Relaxed structures from a DFT study of these cases:
- N on Si's site with added H near the interface of SiO2 on Si(001) (model 2)
- N on Si's site near the interface of SiO2 on Si(001) (model 2)

They can include metastable forms and reference structures, such as a clean host or a free molecule. Learned potentials proposed many of the starting structures, and made any amorphous part.

A periodic cell (H6NO84Si166, charge +1), relaxed in r2SCAN:
257
Lattice="12.1738 0 0 0 12.1738 0 0.0833 -0.0539 29.9199" pbc="T T T"
H 12.142 8.192 0.087
Si 9.075 6.957 0.223
Si 7.024 10.746 0.562
Si 4.106 5.254 0.682
O 7.862 7.945 0.684
Si 0.93 0.407 0.836
O 8.607 5.59 0.959
Si 10.057 3.011 1.109
O 3.872 6.803 1.085
Si 11.174 7.767 1.114
H 3.52 1.227 1.153
Si 4.908 1.749 1.248
Si 0.022 4.101 1.23
O 2.035 11.423 1.188
Si 10.9 11.648 1.286
O 2.982 9.101 1.926
Si 7.331 8.844 1.966
Si 6.138 0.039 2.249
Si 1.129 2.338 2.31
Si 8.735 4.595 2.251
Si 4.733 3.757 2.385
Si 3.545 7.65 2.44
Si 9.906 1.156 2.511
Si 12.057 6.069 2.479
Si 11.005 9.665 2.502
Si 2.509 10.565 2.494
Si 5.593 8.001 3.53
Si 6.735 4.269 3.551
Si 7.911 0.664 3.675
Si 2.954 3.003 3.696
Si 1.798 6.671 3.724
Si 9.052 9.176 3.659
Si 4.345 11.481 3.669
Si 10.28 5.456 3.84
Si 11.646 1.811 3.89
Si 0.643 10.235 3.883
Si 6.138 6.125 4.909
Si 3.67 1.168 5.008
Si 7.276 2.488 5.034
Si 8.492 10.988 5.039
Si 2.393 4.834 5.072
Si 9.673 7.332 5.095
Si 4.927 9.68 5.069
Si 10.966 3.649 5.169
Si 1.226 8.42 5.197
Si 0.06 12.135 5.182
Si 4.298 5.482 6.32
Si 5.439 1.851 6.415
Si 9.108 3.023 6.436
Si 7.862 6.701 6.419
Si 6.7 10.362 6.425
Si 10.341 11.525 6.423
Si 1.916 0.595 6.487
Si 0.612 4.257 6.496
Si 11.553 7.854 6.503
Si 3.08 9.044 6.476
Si 6.09 0.021 7.757
Si 9.739 1.179 7.769
Si 4.833 3.714 7.798
Si 8.504 4.865 7.766
Si 3.67 7.192 7.832
Si 7.281 8.531 7.776
Si 10.946 9.708 7.801
Si 2.484 10.911 7.798
Si 1.263 2.459 7.857
Si 0.026 6.023 7.906
Si 7.925 0.58 9.119
Si 11.595 1.73 9.122
Si 6.696 4.255 9.129
Si 5.459 7.945 9.137
Si 9.108 9.105 9.133
Si 0.648 10.248 9.121
Si 4.27 11.636 9.128
Si 10.318 5.435 9.16
Si 2.986 3.282 9.306
Si 1.921 6.441 9.323
Si 11.057 3.601 10.439
Si 5.994 6.076 10.449
Si 3.655 1.297 10.52
Si 7.336 2.403 10.465
N 2.447 4.857 10.463
Si 9.684 7.283 10.489
Si 1.242 8.42 10.535
Si 4.846 9.796 10.496
Si 8.528 10.936 10.492
Si 0.05 12.075 10.517
Si 0.868 4.318 11.596
Si 4.021 5.391 11.622
Si 9.193 2.971 11.805
Si 7.84 6.698 11.845
Si 11.514 7.922 11.849
Si 6.692 10.361 11.837
Si 1.876 0.551 11.879
Si 5.52 1.785 11.861
Si 3.029 9.184 11.866
Si 10.372 11.489 11.866
Si 12.202 6.046 13.036
Si 1.307 2.483 13.062
Si 4.833 3.654 13.085
Si 8.506 4.815 13.065
Si 3.63 7.275 13.056
Si 9.728 1.132 13.193
Si 7.337 8.583 13.203
Si 10.975 9.71 13.319
Si 6.04 12.116 13.258
Si 2.431 10.934 13.356
Si 11.62 1.844 14.385
Si 6.703 4.268 14.444
Si 10.322 5.405 14.385
Si 1.795 6.735 14.372
Si 5.492 7.898 14.443
Si 3.09 3.021 14.492
Si 7.88 0.511 14.58
Si 9.127 9.156 14.689
Si 4.272 11.485 14.743
Si 0.591 10.347 14.759
Si 10.971 3.606 15.748
Si 2.551 4.972 15.671
Si 7.37 2.449 15.793
Si 6.357 6.175 15.769
Si 9.43 7.093 15.816
Si 12.156 0.176 15.966
Si 3.664 1.265 15.955
Si 1.151 8.345 15.964
Si 4.845 9.524 16.068
Si 8.483 10.976 16.145
O 7.896 6.598 16.347
Si 0.617 4.467 16.929
Si 4.237 6.012 17.012
Si 9.324 2.623 17.143
Si 11.485 7.265 17.116
Si 10.099 0.291 17.211
Si 5.568 1.977 17.172
Si 1.788 0.898 17.331
Si 3.208 8.198 17.276
Si 6.733 9.923 17.511
O 12.137 5.838 17.581
O 5.329 3.309 18.075
O 6.054 0.817 18.188
H 2.143 11.919 18.198
Si 1.459 2.985 18.498
O 11.322 8.053 18.515
O 9.105 3.386 18.602
Si 4.278 4.38 18.686
O 3.002 8.511 18.876
O 2.896 3.587 19.002
Si 6.014 11.59 18.985
O 9.93 10.166 19.123
Si 7.269 8.377 19.342
O 8.83 7.861 19.423
Si 10.5 11.661 19.376
O 6.258 7.096 19.479
Si 10.245 8.649 19.539
O 4.524 11.4 19.6
O 0.476 2.935 19.781
O 12.067 11.689 19.837
O 4.868 4.924 20.086
Si 8.884 3.209 20.208
O 7.075 11.675 20.21
O 7.878 1.971 20.451
Si 2.941 8.327 20.491
H 7.021 9.201 20.546
O 9.644 0.067 20.624
Si 5.378 6.351 20.646
O 2.325 0.036 20.791
O 10.301 2.877 20.904
O 1.442 7.915 20.934
Si 8.111 0.463 20.988
O 8.231 4.492 20.956
O 4.074 7.264 20.979
O 10.98 8.675 20.966
Si 3.655 11.284 20.959
Si 11.88 2.753 21.184
O 3.252 9.743 21.184
Si 0.749 12.106 21.167
Si 12.198 7.914 21.721
O 0.152 1.311 21.756
O 11.713 6.378 21.807
O 6.308 5.988 21.928
O 4.554 11.727 22.217
O 0.093 3.852 22.283
Si 7.343 4.782 22.299
O 0.645 10.976 22.29
H 7.916 0.348 22.434
O 6.595 3.408 22.748
Si 12.005 5.288 22.952
O 0.118 8.632 23.179
O 8.258 5.222 23.567
Si 12.221 10.208 23.564
O 1.158 5.769 23.717
Si 4.598 0.009 23.765
O 4.969 1.573 23.751
O 10.71 10.747 23.799
O 10.817 5.306 24.03
Si 6.117 2.639 24.097
O 3.142 11.915 24.42
Si 9.423 4.795 24.618
O 5.708 11.39 24.617
O 9.546 3.181 24.745
O 7.333 1.847 24.836
O 8.205 10.649 24.781
O 0.965 10.494 24.874
O 3.242 5.223 25.03
O 5.624 6.347 24.975
O 6.329 8.877 24.97
Si 9.727 11.101 25.036
O 5.492 3.74 25.089
O 9.671 0.543 25.244
Si 1.654 5.398 25.194
Si 6.726 10.394 25.355
Si 8.834 1.917 25.453
Si 4.75 5.095 25.512
Si 2.387 10.979 25.494
O 0.981 3.971 25.619
Si 6.049 7.601 25.902
O 3.314 9.71 25.884
O 9.188 5.469 26.076
O 1.271 6.615 26.2
O 10.302 10.187 26.239
O 2.918 2.443 26.573
O 0.453 1.555 26.841
Si 1.384 2.906 26.779
O 7.373 7.253 26.763
O 4.847 7.903 26.94
O 2.148 11.751 26.892
O 8.762 2.227 27.039
O 6.664 10.55 26.988
O 4.736 5.15 27.131
H 3.631 2.651 27.186
Si 8.278 6.027 27.292
Si 3.724 8.997 27.288
O 12.008 8.499 27.506
Si 1.084 7.43 27.589
Si 11.124 9.874 27.582
Si 0.904 0.225 27.686
O 7.313 4.811 27.787
O 2.416 8.298 27.932
O 12.005 11.206 27.872
O 5.434 2.915 28.111
O 1.153 3.692 28.159
Si 5.776 4.508 28.171
O 5.496 0.291 28.296
O 4.41 10.05 28.328
Si 5.824 10.863 28.365
O 9.286 0.151 28.518
O 9.161 6.587 28.54
Si 8.873 1.718 28.551
O 0.912 6.282 28.742
O 10.004 9.784 28.781
Si 5.863 1.669 29.067
O 1.279 0.728 29.187
O 7.457 1.809 29.325
Si 1.309 4.794 29.305
O 9.873 2.645 29.422
O 5.491 5.128 29.63
Si 9.391 11.09 29.601
O 2.875 4.733 29.777

A periodic cell (H6NO84Si166, charge +1), relaxed in r2SCAN:
257
Lattice="12.1738 0 0 0 12.1738 0 0.0833 -0.0539 29.9199" pbc="T T T"
H 12.085 8.178 0.063
Si 9.029 6.939 0.201
Si 7.001 10.74 0.543
Si 4.075 5.235 0.655
O 7.816 7.917 0.679
Si 0.893 0.402 0.823
O 8.559 5.553 0.899
H 3.495 1.21 1.118
Si 10.026 2.995 1.088
O 3.821 6.782 1.061
Si 11.12 7.746 1.089
Si 4.881 1.736 1.22
Si 12.163 4.09 1.216
O 2.004 11.419 1.159
Si 10.867 11.632 1.263
Si 7.277 8.839 1.94
O 2.938 9.088 1.889
Si 6.108 0.028 2.23
Si 8.687 4.579 2.208
Si 1.085 2.326 2.304
Si 4.696 3.741 2.361
Si 3.496 7.637 2.411
Si 9.861 1.135 2.482
Si 12.008 6.059 2.461
Si 10.948 9.642 2.469
Si 2.469 10.551 2.462
Si 6.697 4.258 3.523
Si 5.545 7.995 3.5
Si 8.988 9.183 3.63
Si 4.312 11.465 3.638
Si 7.876 0.65 3.666
Si 2.917 2.99 3.674
Si 1.75 6.665 3.7
Si 10.211 5.457 3.8
Si 0.59 10.206 3.833
Si 11.588 1.793 3.868
Si 6.091 6.115 4.872
Si 3.636 1.148 4.976
Si 7.23 2.477 5.013
Si 2.344 4.824 5.039
Si 9.588 7.339 5.043
Si 4.886 9.67 5.046
Si 8.445 10.979 5.046
Si 10.886 3.641 5.124
Si 12.174 12.092 5.127
Si 1.181 8.415 5.173
Si 4.258 5.476 6.277
Si 1.859 0.525 6.405
Si 5.403 1.842 6.395
Si 9.048 3.033 6.437
Si 0.534 4.241 6.432
Si 7.799 6.703 6.402
Si 11.454 7.875 6.423
Si 6.652 10.337 6.429
Si 10.31 11.513 6.426
Si 3.048 9.034 6.453
Si 6.051 0.011 7.743
Si 1.192 2.379 7.709
Si 4.759 3.701 7.75
Si 9.679 1.187 7.765
Si 8.393 4.862 7.772
Si 12.074 6.047 7.773
Si 3.611 7.173 7.793
Si 7.219 8.503 7.799
Si 10.917 9.695 7.803
Si 2.465 10.902 7.781
Si 7.885 0.569 9.124
Si 11.612 1.685 9.111
Si 2.82 3.282 9.127
Si 10.264 5.465 9.139
Si 1.788 6.347 9.139
Si 9.072 9.089 9.135
Si 0.652 10.205 9.12
Si 4.24 11.658 9.134
Si 6.58 4.272 9.16
Si 5.382 7.906 9.166
N 1.994 4.704 9.891
Si 10.676 3.469 10.266
Si 7.233 2.392 10.442
Si 3.607 1.371 10.466
Si 9.663 7.288 10.522
Si 1.274 8.339 10.489
Si 4.831 9.803 10.495
Si 8.518 10.931 10.495
Si 0.062 12.041 10.52
Si 5.896 6.067 10.557
Si 1.833 4.66 11.679
Si 9.075 2.938 11.843
Si 11.555 7.912 11.828
Si 6.685 10.367 11.845
Si 1.897 0.569 11.868
Si 5.461 1.821 11.89
Si 7.811 6.698 11.868
Si 3.046 9.149 11.877
Si 10.377 11.477 11.862
Si 4.133 5.45 12.098
Si 0.182 6.034 12.939
Si 1.413 2.581 12.961
Si 8.546 4.841 13.101
Si 9.77 1.128 13.197
Si 7.378 8.613 13.227
Si 4.996 3.645 13.291
Si 3.754 7.413 13.279
Si 11.024 9.705 13.309
Si 2.465 10.939 13.34
Si 6.057 12.14 13.263
Si 11.706 1.915 14.312
Si 10.443 5.414 14.33
Si 1.829 6.8 14.428
Si 3.145 3.012 14.542
Si 7.92 0.52 14.592
Si 6.841 4.253 14.588
Si 5.601 8.009 14.592
Si 9.186 9.166 14.691
Si 0.634 10.363 14.751
Si 4.304 11.497 14.758
Si 11.031 3.621 15.727
Si 2.598 4.994 15.675
Si 6.44 6.206 15.831
Si 9.517 7.095 15.8
Si 0.05 0.223 15.903
Si 7.464 2.42 15.885
Si 3.707 1.26 15.997
Si 1.17 8.39 16.027
Si 4.911 9.608 16.172
Si 8.548 10.992 16.153
O 8.001 6.604 16.377
Si 0.674 4.468 16.92
Si 4.272 6.044 17.032
Si 10.196 0.303 17.186
Si 5.612 1.984 17.221
Si 9.427 2.619 17.17
Si 11.525 7.263 17.154
Si 1.822 0.887 17.342
Si 3.252 8.236 17.311
O 12.197 5.834 17.577
Si 6.803 9.996 17.576
O 5.362 3.36 18.049
H 2.121 11.886 18.201
O 6.042 0.876 18.317
Si 1.493 2.98 18.496
O 9.223 3.401 18.622
O 11.291 7.948 18.594
Si 4.297 4.401 18.691
O 3.024 8.517 18.914
O 2.931 3.578 19.006
O 10.015 10.162 19.079
Si 6.063 11.624 19.065
Si 10.577 11.657 19.345
Si 7.253 8.423 19.402
O 6.255 7.126 19.492
O 8.811 7.923 19.536
Si 10.255 8.656 19.583
O 4.572 11.348 19.645
O 0.496 2.939 19.771
O 12.131 11.695 19.84
O 4.889 4.93 20.096
Si 8.95 3.228 20.22
O 7.097 11.708 20.314
O 7.945 1.987 20.44
Si 2.953 8.323 20.526
O 9.7 0.068 20.575
H 6.941 9.229 20.605
Si 5.391 6.359 20.658
O 2.373 0.035 20.813
Si 8.194 0.492 21.006
O 10.345 2.893 20.958
O 8.27 4.506 20.953
O 4.083 7.256 21.013
O 1.452 7.91 20.957
O 11.004 8.728 21.002
Si 3.688 11.264 20.995
Si 11.931 2.767 21.192
O 3.256 9.733 21.233
Si 0.794 12.114 21.178
Si 12.208 7.932 21.744
O 0.209 1.326 21.763
O 11.699 6.403 21.817
O 6.337 5.994 21.927
O 0.161 3.88 22.27
Si 7.365 4.781 22.288
O 0.667 10.988 22.302
O 4.583 11.705 22.255
H 8.076 0.412 22.463
O 6.606 3.405 22.719
Si 12.018 5.302 22.946
O 0.141 8.644 23.204
O 8.264 5.208 23.571
Si 12.229 10.224 23.571
O 4.966 1.588 23.745
O 1.156 5.807 23.721
Si 4.604 0.022 23.79
O 10.711 10.754 23.785
O 10.826 5.286 24.019
Si 6.126 2.646 24.073
O 3.144 11.934 24.438
Si 9.434 4.78 24.613
O 9.562 3.168 24.741
O 5.71 11.424 24.664
O 7.339 1.848 24.806
O 8.203 10.642 24.771
O 5.591 6.365 24.941
O 0.956 10.524 24.889
O 3.235 5.192 25.007
O 6.307 8.892 24.953
Si 9.725 11.093 25.023
O 5.516 3.757 25.066
O 9.669 0.533 25.243
Si 1.654 5.395 25.187
Si 8.833 1.909 25.44
Si 6.726 10.397 25.359
Si 4.746 5.096 25.485
Si 2.384 10.994 25.505
O 0.967 3.969 25.594
Si 6.032 7.607 25.874
O 3.301 9.715 25.884
O 9.194 5.455 26.07
O 1.289 6.602 26.211
O 10.303 10.169 26.217
O 2.895 2.452 26.581
O 7.363 7.242 26.714
O 0.434 1.549 26.817
Si 1.356 2.907 26.763
O 4.842 7.906 26.928
O 2.146 11.758 26.909
O 8.738 2.221 27.023
O 6.678 10.529 26.995
O 4.731 5.155 27.104
H 3.603 2.671 27.197
Si 8.264 6.024 27.265
Si 3.717 8.997 27.284
O 12.008 8.493 27.496
Si 1.085 7.426 27.591
Si 11.117 9.864 27.566
Si 0.884 0.228 27.676
O 7.3 4.812 27.77
O 2.415 8.296 27.936
O 11.991 11.202 27.858
O 5.421 2.916 28.091
O 1.092 3.697 28.136
Si 5.763 4.509 28.15
O 5.493 0.289 28.264
O 4.405 10.051 28.32
Si 5.819 10.862 28.355
O 9.255 0.137 28.492
Si 8.851 1.707 28.532
O 9.132 6.601 28.514
O 0.903 6.283 28.748
O 9.987 9.773 28.756
Si 5.848 1.667 29.043
O 1.235 0.744 29.179
O 7.44 1.81 29.313
Si 1.281 4.783 29.292
O 9.861 2.627 29.399
O 5.465 5.125 29.609
Si 9.368 11.077 29.574
O 2.853 4.697 29.744

A periodic cell (H6NO84Si166, charge +1), relaxed in HSE06:
257
Lattice="12.1738 0 0 0 12.1738 0 0.0833 -0.0539 29.9199" pbc="T T T"
H 12.113 8.171 0.102
Si 9.052 6.946 0.247
Si 7.026 10.74 0.578
Si 4.106 5.258 0.7
O 7.843 7.927 0.721
Si 0.928 0.403 0.859
O 8.604 5.577 0.983
Si 10.049 3.008 1.132
O 3.902 6.804 1.119
Si 11.151 7.758 1.136
H 3.52 1.222 1.203
O 2.035 11.429 1.22
Si 4.911 1.742 1.275
Si 0.009 4.101 1.251
Si 10.902 11.642 1.315
O 2.984 9.101 1.949
Si 7.326 8.844 1.992
Si 6.143 0.032 2.267
Si 1.125 2.34 2.321
Si 8.735 4.591 2.278
Si 4.738 3.755 2.397
Si 9.908 1.153 2.532
Si 12.047 6.068 2.5
Si 3.548 7.654 2.462
Si 11.004 9.659 2.523
Si 2.51 10.562 2.516
Si 6.733 4.268 3.569
Si 5.593 8.009 3.554
Si 7.912 0.663 3.691
Si 2.954 3.003 3.702
Si 1.794 6.673 3.735
Si 9.05 9.178 3.678
Si 4.349 11.479 3.684
Si 11.648 1.814 3.902
Si 10.276 5.457 3.86
Si 0.642 10.233 3.899
Si 6.14 6.128 4.92
Si 3.672 1.17 5.013
Si 7.273 2.488 5.047
Si 2.393 4.834 5.077
Si 9.672 7.336 5.109
Si 4.927 9.684 5.089
Si 8.493 10.991 5.053
Si 10.966 3.649 5.18
Si 1.227 8.418 5.209
Si 0.061 12.137 5.19
Si 4.297 5.484 6.323
Si 5.436 1.855 6.423
Si 9.108 3.024 6.443
Si 7.861 6.704 6.428
Si 6.701 10.367 6.436
Si 10.343 11.527 6.429
Si 1.918 0.599 6.49
Si 0.613 4.26 6.501
Si 11.554 7.855 6.513
Si 3.08 9.045 6.486
Si 6.09 0.027 7.76
Si 9.741 1.182 7.771
Si 4.832 3.72 7.8
Si 8.504 4.868 7.767
Si 3.671 7.192 7.835
Si 7.282 8.535 7.78
Si 10.947 9.711 7.804
Si 2.484 10.915 7.799
Si 1.265 2.463 7.858
Si 0.028 6.024 7.91
Si 7.927 0.584 9.116
Si 11.598 1.732 9.119
Si 6.696 4.259 9.127
Si 5.458 7.951 9.136
Si 9.109 9.109 9.132
Si 0.65 10.249 9.12
Si 4.268 11.644 9.125
Si 10.318 5.438 9.159
Si 2.984 3.294 9.309
Si 1.925 6.437 9.326
Si 11.062 3.604 10.429
Si 5.993 6.081 10.441
Si 3.656 1.305 10.515
Si 7.339 2.407 10.457
N 2.448 4.863 10.454
Si 9.683 7.286 10.484
Si 1.243 8.421 10.53
Si 4.844 9.803 10.487
Si 8.53 10.941 10.485
Si 0.053 12.078 10.509
Si 0.878 4.326 11.576
Si 4.015 5.393 11.605
Si 5.523 1.787 11.849
Si 9.198 2.973 11.79
Si 7.838 6.701 11.835
Si 11.514 7.926 11.839
Si 6.691 10.368 11.823
Si 1.878 0.554 11.867
Si 3.03 9.19 11.855
Si 10.375 11.492 11.855
Si 1.31 2.489 13.041
Si 8.508 4.815 13.046
Si 12.205 6.049 13.017
Si 3.631 7.28 13.037
Si 4.834 3.658 13.065
Si 9.729 1.134 13.177
Si 7.338 8.591 13.183
Si 6.041 12.119 13.246
Si 10.979 9.716 13.306
Si 2.433 10.939 13.342
Si 1.796 6.742 14.349
Si 11.623 1.849 14.36
Si 6.706 4.267 14.421
Si 10.325 5.402 14.36
Si 5.493 7.905 14.421
Si 3.092 3.024 14.466
Si 7.884 0.51 14.561
Si 9.126 9.163 14.665
Si 0.597 10.352 14.744
Si 4.273 11.486 14.727
Si 2.556 4.977 15.638
Si 10.973 3.604 15.725
Si 6.365 6.181 15.733
Si 7.372 2.445 15.771
Si 9.433 7.095 15.778
Si 12.163 0.187 15.94
Si 3.663 1.272 15.929
Si 1.154 8.347 15.943
Si 4.848 9.525 16.05
Si 8.485 10.979 16.123
O 7.902 6.602 16.308
Si 0.622 4.472 16.894
Si 4.247 6.02 16.968
Si 5.564 1.982 17.145
Si 9.325 2.619 17.118
Si 11.483 7.265 17.08
Si 10.106 0.293 17.178
Si 3.21 8.193 17.249
Si 1.787 0.922 17.308
O 12.131 5.838 17.53
Si 6.732 9.937 17.493
O 5.336 3.328 18.024
O 6.024 0.827 18.175
H 2.145 11.952 18.184
Si 1.471 3.013 18.474
O 11.314 8.033 18.484
O 9.099 3.372 18.579
Si 4.293 4.397 18.645
O 2.999 8.475 18.853
O 2.913 3.607 18.957
Si 6.01 11.602 18.97
O 9.979 10.168 19.083
Si 7.276 8.402 19.33
Si 10.521 11.667 19.343
O 8.833 7.889 19.412
O 6.268 7.122 19.476
Si 10.26 8.65 19.514
O 4.534 11.397 19.605
O 0.511 2.985 19.771
O 12.081 11.723 19.814
O 4.886 4.938 20.042
Si 8.9 3.206 20.188
O 7.081 11.688 20.182
O 7.9 1.97 20.45
Si 2.944 8.308 20.469
H 7.029 9.235 20.527
O 9.651 0.058 20.584
Si 5.392 6.355 20.625
O 2.334 0.025 20.787
O 10.327 2.88 20.857
O 1.451 7.894 20.924
O 11 8.669 20.935
Si 8.127 0.457 20.964
O 8.252 4.482 20.951
O 4.083 7.256 20.964
Si 3.657 11.268 20.955
Si 11.901 2.782 21.16
O 3.247 9.728 21.15
Si 0.755 12.127 21.15
O 0.184 1.344 21.727
Si 12.208 7.919 21.71
O 11.71 6.393 21.828
O 6.32 5.974 21.902
O 4.542 11.688 22.227
O 0.077 3.871 22.277
Si 7.354 4.772 22.285
O 0.615 11.012 22.28
H 7.942 0.321 22.41
O 6.6 3.404 22.736
Si 11.992 5.296 22.965
O 0.129 8.658 23.154
O 8.256 5.209 23.562
Si 12.221 10.228 23.554
O 4.993 1.552 23.723
O 1.14 5.763 23.74
Si 4.61 -0.007 23.765
O 10.709 10.746 23.817
O 10.803 5.307 24.039
Si 6.114 2.639 24.081
O 3.164 11.921 24.443
Si 9.411 4.799 24.63
O 5.722 11.377 24.613
O 7.329 1.874 24.845
O 9.542 3.19 24.777
O 8.209 10.63 24.807
O 0.978 10.511 24.851
O 5.608 6.344 24.978
O 6.328 8.868 24.989
Si 9.725 11.101 25.05
O 5.454 3.736 25.05
O 3.221 5.236 25.051
O 9.652 0.544 25.239
Si 1.636 5.402 25.218
Si 6.726 10.383 25.369
Si 8.827 1.921 25.468
Si 4.734 5.089 25.506
Si 2.385 10.991 25.5
O 0.968 3.979 25.655
Si 6.031 7.591 25.911
O 3.296 9.72 25.909
O 9.162 5.481 26.081
O 1.248 6.62 26.217
O 10.309 10.204 26.258
O 2.9 2.442 26.582
Si 1.374 2.911 26.808
O 7.341 7.238 26.785
O 0.438 1.567 26.884
O 4.82 7.894 26.934
O 2.126 11.765 26.89
O 6.649 10.551 26.999
O 8.759 2.206 27.056
O 4.741 5.127 27.122
H 3.616 2.631 27.194
Si 8.257 6.02 27.309
Si 3.711 8.993 27.301
O 12.002 8.507 27.527
Si 1.071 7.433 27.605
Si 11.121 9.883 27.603
Si 0.897 0.23 27.708
O 7.302 4.796 27.798
O 2.405 8.295 27.944
O 12.004 11.208 27.897
O 5.418 2.901 28.133
O 1.171 3.697 28.19
Si 5.765 4.492 28.176
O 5.476 0.275 28.326
O 4.414 10.028 28.345
Si 5.817 10.853 28.382
O 9.291 0.155 28.558
Si 8.863 1.715 28.573
O 9.128 6.58 28.563
O 0.898 6.286 28.755
O 10.003 9.792 28.799
Si 5.849 1.656 29.085
O 1.279 0.715 29.211
O 7.441 1.793 29.331
Si 1.297 4.805 29.33
O 9.846 2.651 29.449
O 5.468 5.12 29.626
Si 9.393 11.09 29.628
O 2.851 4.76 29.829
